Computed values

Q: What does PBEsol on rescaled r2SCAN geometries give for a freestanding (111) thin film (t = 1.24 nm) of titanium disilicide (Fddd) (with a the shortest axis and c the longest, 20 atomic layers, both faces Si-terminated and cut 0.28 Å above the next Si layer, with 4.4 Cl atoms/nm² adsorbed in an ordered layer on the top face) (remark: this method missed its lab check on elements' work functions)?
A: The (Φ_top + Φ_bottom)/2 is 4.88 eV.

Task: estimate the PBEsol on rescaled r2SCAN geometries result for a freestanding (110) thin film (t = 1.43 nm) of ScAl (Pm-3m) (6 atomic layers) (remark: this method missed its lab check on elements' work functions).
Answer: work function 3.64 eV

Task: estimate the RPBE//r2SCAN+rVV10 result for rhodium (111) surface, bare before adsorption, with 16.1 × 10¹⁴ O atoms/cm² adsorbed (0.75 nm² cell) (remark: r2SCAN+rVV10 missed its lab check on level shifts; r2SCAN+rVV10's magnetism here may be an artefact).
Answer: work function Φ 6.17 eV and work function change upon surface modification 1.18 eV

Task: estimate the r2SCAN meta-GGA result for a freestanding (101) thin film (t = 0.75 nm) of copper dialuminide (I4/mcm) (12 atomic layers, both faces Al-terminated and cut 0.34 Å above the next Cu layer, with 4.3 Cl atoms/nm² adsorbed in an ordered layer on the top face) (remark: this method missed its lab check on elements' work functions).
Answer: (Φ_top + Φ_bottom)/2 4.65 eV

Task: estimate the PBEsol on rescaled r2SCAN geometries result for a freestanding (100) thin film (t = 1.75 nm) of cobalt monosilicide (P213) (32 atomic layers, both faces Co/Si-terminated and cut 0.87 Å above the next Co/Si layer, with 5.2 H atoms/nm² adsorbed in an ordered layer on the top face) (remark: this method missed its lab check on elements' work functions).
Answer: (Φ_top + Φ_bottom)/2 4.68 eV

Task: estimate the RPBE on rescaled r2SCAN geometries result for a free-standing [100] NW (diameter 1.6 nm) of titanium(III) nitride (Fm-3m) (90 atoms per repeat, as Ti45N45) (remark: this method missed its lab check on elements' work functions).
Answer: work function 2.70 eV

Q: What does PBEsol on rescaled r2SCAN geometries give for a freestanding (001) thin film (t = 1.82 nm) of hafnium disilicide (Cmcm) (10 atomic layers) (remark: this method missed its lab check on elements' work functions)?
A: The work function is 4.38 eV.

Task: estimate the RPBE//r2SCAN+rVV10 result for formerly bare ZrN(100) after exchanging 2.4 N per nm² for O at 2 O per N (0.84 nm² cell) (remark: a rebuilt layer, which a real surface needn't reach).
Answer: work function Φ 3.05 eV and work function change upon surface modification 0.92 eV

Task: estimate the rev-vdW-DF2 result for CO adlayer on the Al/Ru-terminated RuAl(110) surface (1.01 nm² cell) (remark: a forced packing, past saturation).
Answer: work function at a coverage of 13.8 per nm² 6.30 eV, average net Bader charge on each adsorbate at 13.8 nm^-2 -0.32 e, work function at a coverage of 15.8 per nm² 6.28 eV and average net Bader charge on each adsorbate at 15.8 nm^-2 -0.37 e

Q: What does PBEsol on rescaled r2SCAN geometries give for a freestanding (10-10) thin film (t = 2.99 nm) of Pt2Al3 (P-3m1) (25 atomic layers, both faces Al-terminated) (remark: this method missed its lab check on elements' work functions)?
A: The work function is 3.92 eV.

Q: What does PBEsol on rescaled r2SCAN geometries give for a free-standing [0001] NW (diameter 1.25 nm) of Pd2Al3 (P-3m1) (40 atoms per repeat, as Al24Pd16) (remark: this method missed its lab check on elements' work functions)?
A: The work function is 4.58 eV.

Task: estimate the r2SCAN+rVV10 result for initially bare Au(111), after adsorbing 6.9 O per nm² (0.87 nm² cell) (remark: a rebuilt layer, which a real surface needn't reach; this method missed its lab check on level shifts).
Answer: work function Φ 6.48 eV and work function change upon surface modification 1.21 eV